Computed values

At the ωB97X-D3(BJ) level, ZrCl4 + Si2Cl6 → Zr(SiCl3)Cl3 + SiCl4 (silylation, gas phase) (remark: an atom bridges the metal and another atom in the product) shows a length of the newly formed Zr–Si bond in the first product of 2.64 Å, a Mayer bond order between the newly bonded Zr and Si atoms in the first product of 0.79 and a Hirshfeld atomic charge of zirconium in product 1 of 0.50 e.